Q: What does DFT-r2SCAN give for TlCa2Pb2Te5 in I4/mmm?
A: The bulk modulus is 39 GPa.

Q: What does r²SCAN+rVV10 give for La5Sn2Ge in Pbam?
A: The shear modulus is 25 GPa and the Young's modulus is 65 GPa.

Q: What does DFT-r2SCAN give for NbHfC in P4/nmm, No. 129?
A: The mean surface energy of the equilibrium shape is 2.14 J/m², the share of the equilibrium shape on its main form of face is 37 %, the flatness of the equilibrium shape is 1, the elongation of the equilibrium shape is 1.11, the sphericity of the equilibrium shape is 0.91 and the formation energy of a 5 nm particle is -0.361 eV per atom.

Q: What does DFT-r2SCAN give for Sr3InO in Pm-3m?
A: The largest atomic moment is 0.25 μB, the magnetisation is 0.00 T, the size of the spin polarisation at Fermi level is 0.00 % and the lead of parallel spins over the best other order is -11 meV per magnetic atom.

Task: estimate the DFT-r2SCAN result for B20 manganese monosilicide (110).
Answer: surface energy 1.83 J/m2

Q: What does r²SCAN+rVV10 give for GaZn₃AgSe₅ in P1, No. 1?
A: The density is 5.49 g/cm³, the energy above competing phases is 14 meV/atom and the cohesive energy is 3.17 eV/atom.

Task: estimate the DFT-r2SCAN result for Li2HfF6 in P-31m.
Answer: elongation of the equilibrium shape 1.47, flatness of the equilibrium shape 1, share of the equilibrium shape on its main form of face 52 %, mean surface energy of the equilibrium shape 0.42 J/m², formation energy of a 5 nm particle -3.675 eV per atom and sphericity of the equilibrium shape 0.92

Task: estimate the DFT-r2SCAN result for Ir₇Ru₃ (100) in C2/m, No. 12.
Answer: work function 4.90 eV

Q: What does r²SCAN+U give for MoCa₆O₈ in Fm-3m, No. 225?
A: The bulk modulus is 111 GPa.

Q: What does DFT-r2SCAN give for Y₅Si₄ in P2₁/c, No. 14?
A: The bulk modulus is 76 GPa.

Q: What does r²SCAN+D4 give for AlCuP₂S₆ in P2₁/c, No. 14?
A: The bulk modulus is 37 GPa.

Task: estimate the r²SCAN+rVV10 result for Be₂MgTe₃ (101) in Cc, No. 9.
Answer: semilocal electron affinity 3.19 eV and semilocal ionisation energy 5.56 eV